When the (101) face of In4Sb3Se in #121 (terminated by a half layer of Se over In) is calculated with r2SCAN+rVV10, the outer atoms move out from slab middle (Se) is -0.38 Å.
We ran r²SCAN on the (101) surface of MgMnRh4Ga2 in P4/mmm (ending in half a plane of MgMn over 2 Rh) and found that its outer atoms move out from slab middle (Mn) is -0.09 Å and its outer atoms move out from slab middle (Mg) is 0.01 Å.
We ran r²SCAN on the (10-10) face of Mg2NbRh3 in #164 (terminated by MgRh over NbRh) and found that its outer atoms move out from slab middle (Mg) is 0.09 Å and its outer atoms move out from slab middle (Rh) is -0.22 Å.
We ran r²SCAN on the (0001) face of La2RhAl3 in #194 (terminated by a half layer of Rh over La) and found that its outer atoms move out from slab middle (Rh) is -0.43 Å.
When the (100) surface of Ba2InO3F in P4/nmm (ending in Ba2InO3F over Ba2InO3F) is calculated with r²SCAN, the outer atoms move out from slab middle (In) is -0.04 Å and the outer atoms move out from slab middle (F) is -0.56 Å.
We ran r²SCAN on the (100) face of lacunar spinel GaTi4S8 (terminated by 2 S over 2 S and 2 Ti) and found that its outer atoms move out from slab middle (S) is 0.09 Å.
We ran r²SCAN on the (100) face of AuCu3-type YbSn3 (terminated by a half layer of Sn over YbSn) and found that its outer atoms move out from slab middle (Sn) is -0.18 Å.
When the (112) face of D022 HfGa3 in #139 (terminated by HfGa3 over HfGa3) is calculated with r²SCAN, the outer atoms move out from slab middle (Hf) is -0.14 Å.
When the (10-11) surface of Y2Ru3Ir in P63/mmc (ending in half a plane of Ir over YRu) is calculated with r²SCAN, the outer atoms move out from slab middle (Ir) is -0.38 Å.
We ran r2SCAN+rVV10 on the (010) face of selenium(IV) oxide (SeO2) in #19 (terminated by Se over O) and found that its outer atoms move out from slab middle (Se) is -0.08 Å.
We ran r²SCAN on the (010) face of ZnH2Se2O8 in #14 (terminated by O (out of 3 O) over Se, 2 O (out of 3 O), O and ZnH) and found that its outer atoms move out from slab middle (O) is -0.15 Å.
We ran r²SCAN on the (01-12) face of cadmium metagermanate ilmenite in #148 (terminated by O over CdO) and found that its outer atoms move out from slab middle (O) is 0.00 Å.